compound	symmetry	theory	remark	result
orthorhombic Ga5P2As3	Imm2, orthorhombic	GFN1-xTB (tight binding)	without LO-TO splitting	highest zone-center phonon frequency 325 cm-1
orthorhombic Sn4Se3Te	Cmmm, orthorhombic	HSE12	-	volume 28.5 Å³/atom
Mg3Y3Zn2Al	P-62m	MS0	-	theoretical band gap 0.00 eV
In2SeBr2Cl2	Fmmm	r²SCAN+SOC	-	hole mass (harmonic mean over directions) 0.447 m_e; energy of mixing from In2SeCl4 and In2SeBr4 in the I4/mmm structure -0.847 meV/atom